DFT results

Q: What does r²SCAN give for Sn on Si sites of the (131) twin boundary in the C54 polymorph of TiSi₂ (areal solute density 1.37 atoms/nm², lattice parameters ordered a < b < c) (remark: not checked against measurements)?
A: The E_seg at the most stable site vs. the same site type in bulk TiSi₂ (negative if bound) is -0.11 eV.